{"compound": "InMg2Rh4Ti", "space_group": "P4/mmm", "method": "PET-OMat-S (machine-learned potential)", "VRH shear modulus G [GPa]": 70.65, "Hill Young's modulus E_H [GPa]": 182.6, "second-order elastic constant C11 [GPa]": 244.9, "second-order elastic constant C12 [GPa]": 87.72, "second-order elastic constant C13 [GPa]": 107.7, "second-order elastic constant C33 [GPa]": 221.1}
{"compound": "RuGe2", "space_group": "C2/m", "system": "+0.5% uniaxial strain along [100]", "method": "HSE06 hybrid DFT", "strain energy per atom [meV/atom]": 0.390, "axial stress under uniaxial loading (tensile positive) [GPa]": 1.653}
{"compound": "TaWS3Te", "space_group": "P3m1", "method": "rVV10", "formation energy [eV/atom]": -0.77}
{"compound": "Li2CaOSe", "space_group": "P4/mmm", "method": "HSE06 hybrid DFT", "calculated minimum direct band gap [eV]": 3.869}
{"compound": "Hg3MgSeTe3", "space_group": "R3m", "method": "PET-MAD-S 1.6 (machine-learned potential)", "remark": "without LO-TO splitting", "highest-frequency Γ mode without LO–TO splitting [1/cm]": 262}
{"compound": "AuHfIn", "space_group": "F-43m", "method": "DFT (PBEsol)", "remark": "without LO-TO splitting", "highest-frequency Γ mode without LO–TO splitting [1/cm]": 163}
{"compound": "Ag5MgSr", "space_group": "I-4m2", "system": "under uniaxial strain of +0.75% in the [001] direction", "method": "r2SCAN meta-GGA", "mean atomic volume [Å³/atom]": 20.8}
{"compound": "Ga2Al2N3P", "space_group": "Cm", "method": "DFT (PBEsol)", "near-Fermi-level density of states (DOS, window half-width ≈ 0.2 eV) [states/eV per atom]": 0.040, "VRH shear modulus G [GPa]": 75.20, "Hill Young's modulus E_H [GPa]": 192.1, "Poisson's ratio (Voigt–Reuss–Hill average)": 0.277, "calculated Vickers hardness (empirical relation) [GPa]": 11.35, "aggregate compressional wave velocity V_P [km s⁻¹]": 7.587}
{"compound": "Ag2Pt", "space_group": "Cmcm", "method": "PET-OMAD-S (machine-learned potential)", "formation energy [eV/atom]": 0.06}
{"compound": "ZnCdGeSe4", "space_group": "I-4", "method": "r²SCAN+D3(BJ)-ATM", "mean clamped-ion dielectric constant": 6.397, "orientationally averaged refractive index in the long-wavelength limit": 2.529}
{"compound": "AgAu2Zn", "space_group": "P4/mmm", "system": "under 4 GPa pressure", "method": "DFT (PBEsol)", "mean atomic volume [Å³/atom]": 15.6}
{"compound": "BeSeTeZn", "space_group": "Pmm2", "system": "[001] axis strained by +1.5%, remaining dimensions unchanged", "method": "DFT (PBEsol)", "calculated minimum direct band gap [eV]": 1.355}